Within r2SCAN+rVV10, monoclinic Sc4Te5S [C2/m] is found to have a colour CIELAB (L*) of 69, a colour CIELAB (a*) of -2, a colour CIELAB (b*) of 12 and a colour CIELAB (C*) of 12.
Within DFT (r2SCAN), Sr2IrGe [Amm2] is found to have a bulk modulus of 47 GPa.
Within DFT (r2SCAN), VNi4Ir [Cmcm] is found to have a states at Fermi level with spin-orbit coupling of 0.73 per eV per atom and a cohesive energy with spin-orbit coupling of 5.03 eV/atom.
Within DFT (r2SCAN), MgIrPd2B [P4/mmm] is found to have an electrons per atom (filled shells, Ir 5d) of 8.2, a band centre from the Fermi level (filled shells, Ir 5d) of -2.66 eV, an electrons per atom (filled shells, Pd 4d) of 9.3, a band centre from the Fermi level (filled shells, Pd 4d) of -3.39 eV, an electrons per atom (filled shells, B 2p) of 2.5 and a band centre from the Fermi level (filled shells, B 2p) of -4.96 eV.
tetragonal Fe12Ti [I4/mmm] was studied in DFT (r2SCAN), where its resistivity times mean free path along worst axis equals 16.8 ×10⁻¹⁶ Ω m² and its spin polarisation of current equals 69 %.
trigonal Mo2C [P-3m1] was studied in DFT (r2SCAN), where its plasma frequency equals 6.64 eV, its rms Fermi velocity equals 6.86 ×10⁵ m/s, its resistivity times mean free path equals 7.82 ×10⁻¹⁶ Ω m², its lowest plasma frequency equals 6.10 eV, its highest plasma frequency equals 7.59 eV and its resistivity times mean free path along best axis equals 6.29 ×10⁻¹⁶ Ω m².
Within DFT (r2SCAN), orthorhombic Au4Pt3La2 [Fmmm] is found to have a reflectance (450 nm) of 51 %, a reflectance (550 nm) of 56 %, a reflectance (633 nm) of 60 % and a reflectance (650 nm) of 60 %.
Within r2SCAN+rVV10, Tl2CeBr6 [R-3] is found to have a distance to the next valence band of 0.02 eV.
Within DFT (r2SCAN), monoclinic GaCoLa2 [P21/m] is found to have an electrons per atom (filled shells, Ga 4s) of 1.3, a band centre from the Fermi level (filled shells, Ga 4s) of -6.20 eV, an electrons per atom (filled shells, Ga 4p) of 2.2 and a band centre from the Fermi level (filled shells, Ga 4p) of -1.80 eV.
Within DFT (r2SCAN), tetragonal Sn2InAg5 [I4/mmm] is found to have a mean Bader charge (Ag) of -0.11 e, a mean Bader charge (In) of 0.31 e and a mean Bader charge (Sn) of 0.11 e.
Within r2SCAN+rVV10, C6H3N2SBr [P-1] is found to have a shear modulus of 5.9 GPa, a Young's modulus of 15.3 GPa, a Poisson ratio of 0.29, a density of 2.18 g/cm³, a hydrostatic bulk modulus of 11.7 GPa and a universal anisotropy index of 3.4.
Within DFT (r2SCAN), U4As3N4 [Amm2] is found to have a nearest neighbours (U–N) of 2.25 Å and a nearest neighbours (As–As) of 2.65 Å.
Within DFT (r2SCAN), monoclinic RbZn4B3O9 [P2/c] is found to have a mean electron effective mass of 0.48 m_e.
tetragonal PdMgBa [P4/nmm] was studied in DFT (r2SCAN), where its mean Bader charge (Ba) equals 1.05 e, its mean Bader charge (Mg) equals 1.38 e and its mean Bader charge (Pd) equals -2.44 e.
Within r2SCAN+rVV10, C11H11Cl4N3OPd [P-1] is found to have a nearest neighbours (Pd–Cl) of 2.31 Å.
RbTl2Al3F12 [R-3m] was studied in DFT (r2SCAN), where its electron density of states mass equals 5.9 m_e, its effective density of conduction states at 300 K equals 3.6e+20 per cm³, its distance to the next conduction band equals 0.32 eV, its hole mass equals 17 m_e, its hole density of states mass equals 27 m_e and its effective density of valence states at 300 K equals 3.5e+21 per cm³.
orthorhombic Pu4Cs3Br12 [Immm] was studied in r2SCAN+rVV10, where its nearest neighbours (Pu–Br) equals 2.94 Å and its nearest neighbours (Cs–Br) equals 3.59 Å.
Within r2SCAN + SOC, monoclinic SiHTe [C2/m] is found to have a valence spin splitting of 0.00 meV, a valence spin splitting coefficient α of 0.00 eV Å, a conduction spin splitting of 0.00 meV and a conduction spin splitting coefficient α of 0.00 eV Å.
CeAgTeSe [R-3m] was studied in r2SCAN+rVV10, where its volume equals 28.6 Å³/atom.
Within DFT (r2SCAN), orthorhombic GaNi4Y [Cmmm] is found to have an electrons per atom (filled shells, Ga 4p) of 2.6 and a band centre from the Fermi level (filled shells, Ga 4p) of -3.67 eV.
Within DFT (r2SCAN), monoclinic W3VP8 [Cm] is found to have a mean Bader basin volume (V) of 8.8 Å³, a mean Bader basin volume (W) of 13.1 Å³ and a mean Bader basin volume (P) of 15.7 Å³.
Within DFT (r2SCAN), tetragonal In2ZnPdBa [P4/nmm] is found to have an electrons per atom (filled shells, Ba 5p) of 6.0, a band centre from the Fermi level (filled shells, Ba 5p) of -13.59 eV, an electrons per atom (filled shells, Pd 4d) of 9.4, a band centre from the Fermi level (filled shells, Pd 4d) of -2.96 eV, an electrons per atom (filled shells, Zn 3d) of 10 and a band centre from the Fermi level (filled shells, Zn 3d) of -7.30 eV.
monoclinic TaTi3Hf2N6 [C2/m] was studied in DFT (r2SCAN), where its volume equals 10.4 Å³/atom.
monoclinic CeLiKBr5 [C2/c] was studied in r2SCAN+U, where its mean Bader charge (K) equals 0.88 e, its mean Bader charge (Li) equals 0.90 e, its mean Bader charge (Ce) equals 2.01 e and its mean Bader charge (Br) equals -0.76 e.